Simulation summary

Compound & Space group & System & Method & Remark & Result \\
\hline
Ag4InBi3Sb4 & Pm, No. 6 & - & AM05 & - & formation enthalpy 0.07 eV atom⁻¹ \\
Cs2NaInI4 & P2/m & +2% biaxial strain in the (001) plane & rVV10 & - & calculated bandgap energy 2.55 eV \\
MgBi2O6 & P-31m & - & r2SCAN+D3(BJ)-ATM & without LO-TO splitting & highest optical phonon frequency at Γ 577 1/cm \\
BaCaAu2 & P4/mmm, No. 123 & - & PET-OMat-S (machine-learned potential) & without LO-TO splitting & highest optical phonon frequency at Γ 164 1/cm \\
MgZrTiO5 & Cmc21, No. 36 & - & rigid-ion Morse (force field) & - & isotropic shear modulus μ (Hill approximation) 74.27 GPa; aggregate Young's modulus Y (VRH) 193.2 GPa; highest zone-center phonon frequency of the computed cell 977.4 1/cm; energy relative to the composition-weighted average of MgTi2O5 and MgZr2O5 in their Cmcm forms 24.35 meV/atom; Poisson's ratio (Voigt–Reuss–Hill average) 0.300; v_L (polycrystal) 8.096 km/s \\
MoGaOCl4 & C2, No. 5 & - & LC-ωPBE & - & calculated bandgap energy 6.53 eV \\
Mg4IrAgSn2 & P-6m2 & - & MS-PBEl & - & formation enthalpy -0.29 eV atom⁻¹ \\
Sn5SiC6 & Cm & - & DFT (PBEsol) & - & formation enthalpy 0.80 eV atom⁻¹ \\